First-principles data

Q: What does B2GP-PLYP-D3(BJ)//ωB97X-D3(BJ) give for the process BaI(g) + e⁻ → Ba⁺(g) + I(g) + 2e⁻ (remark: not checked against measurements; the neutral has a lower form)?
A: The 0 K thermochemical threshold energy is 8.63 eV.

Task: estimate the r²SCAN+rVV10 result for Ti-doped tetragonal HfO2 (P42/nmc) with 12.5% of the cation sites substituted (clamped to the polar phase's (111) plane at 0% biaxial strain, in its own lowest orientation, one quasi-random Hf28Ti4O64 cell) (remark: the tetragonal cell is distorted, and is tetragonal only on average).
Answer: mean qB(Ti) 2.34 e, mean qB(Hf) 2.74 e and mean qB(O) -1.34 e

Task: estimate the r²SCAN+rVV10 result for the etch step (*O)3Si(CH3) + HF(g) → (*O)3SiF + CH4(g) (HF replacing CH3) on α-cristobalite SiO2(101) with 4.9 Si-CH3 per nm² (1.63 nm² cell).
Answer: Bader charge on the reacting Si atom in the transition state 3.31 e, Bader charge on the reacting C atom in the transition state -0.67 e, Bader charge on the reacting F atom in the transition state -0.79 e and Bader charge on the reacting H atom in the transition state 0.47 e

Task: estimate the HSE06 hybrid DFT result for a Si dangling bond (backed by three Si, a model of the Pb1 centre) with added OH near the interface of Si(001) surface covered with SiO2 (0.7 Å into the Si from interface 2) (remark: one site in one model; the site was built around H, so may be tight; a lower structure may be missing; not checked against measurements).
Answer: energy released on binding a free OH radical (positive if bound), charge 0 throughout 4.62 eV, binding energy (positive if bound) relative to a free OH radical (Fermi level at the VBM of Si) 4.62 eV, binding energy (positive if bound) relative to a free OH radical (Fermi level at mid-gap of Si) 4.62 eV and binding energy (positive if bound) relative to a free OH radical (Fermi level at the CBM of Si) 4.44 eV

Q: What does r²SCAN+rVV10//rev-vdW-DF2 give for a (110) slab of tetragonal copper dialuminide (CuAl2) [I4/mcm] (outer planes as cut: Al/Cu2/Al/Al2 at depths of 0.0/0.8/1.6/2.9 Å, axes: 6.0 × 6.0 × 4.9 Å) (remark: not checked against measurements; in this method the crystal is unstable against its neighbouring phases)?
A: The surface energy γ (at mid-range chemical potentials) is 1.37 J/m².

Task: estimate the LAK on r²SCAN geometries result for an O atom (bonded to 2 In and 2 Ga; 2.94 Å from the defect) at an O vacancy holding two H (charge +2; as one H on metal and a hydroxyl; the missing O was bonded to 1 In, 1 Ga and 2 Zn; nearest metals Zn at 1.8 Å, Zn at 2.0 Å, Ga at 2.2 Å, In at 2.9 Å and Zn at 3.3 Å) in amorphous 2:1:2 indium-gallium-zinc oxide (remark: such values missed their lab check; a learned potential made the glass; the sign means little, as η is near 1).
Answer: electric quadrupole coupling constant C_Q of the O-17 nucleus -1.21 MHz

Q: What does optB88-vdW//rev-vdW-DF2 give for CHC adlayer on the Al/Rh-terminated RhAl(110) surface (1.01 nm² cell) (remark: not checked against measurements)?
A: The average formation energy per adsorbed species at 1.0 per square nanometre, relative to CH4 and H2 in the gas phase is 3.10 eV, the average formation energy per adsorbed species at 2.0 per square nanometre, relative to CH4 and H2 in the gas phase is 3.12 eV, the average formation energy per adsorbed species at 4.0 per square nanometre, relative to CH4 and H2 in the gas phase is 3.11 eV, the average formation energy per adsorbed species at 4.9 per square nanometre, relative to CH4 and H2 in the gas phase is 3.31 eV, the average formation energy per adsorbed species at 5.9 per square nanometre, relative to CH4 and H2 in the gas phase is 3.48 eV and the average formation energy per adsorbed species at 7.9 per square nanometre, relative to CH4 and H2 in the gas phase is 3.82 eV.

Q: What does ωB97M-V//ωB97X-D3(BJ) give for the gas-phase ligand exchange SiCl4 + AlH3 → SiHCl3 + AlH2Cl (remark: not checked against measurements)?
A: The 298 K reaction enthalpy is -75.0 kJ mol⁻¹, the ΔGr at 1 bar and 100 °C is -85.7 kJ mol⁻¹, the ΔGr at 1 bar and 200 °C is -88.5 kJ mol⁻¹, the ΔGr at 1 bar and 300 °C is -91.3 kJ mol⁻¹ and the ΔGr at 1 bar and 400 °C is -94.0 kJ mol⁻¹.

Task: estimate the r2SCAN meta-GGA result for an O atom (neighbours Ga at 1.86 Å (which has 3 O), Zn at 1.98 Å (4 O), In at 2.21 Å (6 O), In at 2.23 Å (6 O); 3.27 Å from the defect) at an O vacancy (charge +1; the missing O was bonded to 3 In and 1 Ga; nearest metals Ga at 1.8 Å, In at 2.3 Å, In at 2.6 Å, In at 2.7 Å and In at 3.7 Å) in amorphous 3:2:1 indium-gallium-zinc oxide (remark: a learned potential made the glass; this form is never the stable one in HSE06).
Answer: s-orbital spin population in the atom's PAW sphere 0.004 electrons and np↑ − np↓ within the atomic PAW sphere 0.034 electrons

Task: estimate the r²SCAN+rVV10//rev-vdW-DF2 result for the Ni(CH3N(CH2)CH2CH(CH3)O) surface species on the (111) facet of Ni (remark: the same calculation in rev-vdW-DF2 missed its lab check).
Answer: energy of formation from Ni(s), CH4(g), NH3(g), H2O(g) and H2(g) 4.83 eV

Q: What does rev-vdW-DF2//r²SCAN+rVV10 give for the reaction O-H* + Mo(NtBu)2(NMe2)2 → O-Mo(NtBu)2(NMe2)* + HNMe2 (Mo(NtBu)2(NMe2)2 = bis(tert-butylimido)bis(dimethylamido)molybdenum) at a full inhibitor layer of bis(dimethylamino)dimethylsilane (bound by SiMe2(NMe2)2 + H* → SiC4H12N* + C2H7N; 1.8 per nm²) on a-Al2O3 with an OH site density of 7.2 sites/nm² (1.11 nm² cell) (remark: not checked against measurements; one patch of a glass that a learned potential made; the slab has a lower form)?
A: The energy of the adsorbed products relative to the separated reactants is 0.29 eV.

Q: What does r²SCAN+rVV10 give for few-layer MoSe2 (N = 3, stacking order AbA BcB AbA) (sites lettered from the bottom, anions in capitals)?
A: The Δz between the facing atomic planes of layers 1 and 2 (bottom layer = 1) is 3.248 angstrom and the Δz between the facing atomic planes of layers 2 and 3 (bottom layer = 1) is 3.248 angstrom.

Q: What does ωB97M-V//ωB97X-D3(BJ) give for the gas-phase dissociation CF2CFCF2⁺ → CF2=C=CF2 + F⁺ (parent molecule: pentafluoroallyl radical) (remark: not checked against measurements)?
A: The energy change on dissociation at 0 K is 12.42 eV.

Q: What does r2SCAN meta-GGA give for a Zn atom (bonded to 4 O at 1.92 to 2.03 Å) in amorphous 2:1:3 indium-gallium-zinc oxide (defect-free, quenched sample 2) (remark: such values missed their lab check; a learned potential made the glass)?
A: The nuclear quadrupole coupling constant C_Q of ⁶⁷Zn is 14.2 MHz and the quadrupolar asymmetry is 0.62.

Q: What does rev-vdW-DF2 give for SiCl4 adsorbed on the clean RuAl(110) surface (coverage 1.00 per nm², reacted: split into SiCl2 (on Ru) and 2 × Cl (on Al and Ru), 2 Si-Cl bonds opened) (remark: the same calculation in r2SCAN+rVV10 missed its lab check; other products may be lower)?
A: The energy of reactive adsorption from the gas phase, negative for exothermic adsorption is -3.05 eV.

Task: estimate the rev-vdW-DF2 result for an ordered monolayer of the alkyne C20H38 (R-C≡CH → RCC* + ½ H2, R = octadecyl) on clean Cu(111) single-crystal surface (5.21 molecules per nm², 2 per cell) (remark: this kind of calculation missed its lab check; such tilts were far too large).
Answer: average chain tilt angle with respect to the surface normal 30 deg